Cs2BiSbS4 [P3m1], 3 + 3 superlattice | DFT-r2SCAN | electron effective mass 0.28 m_0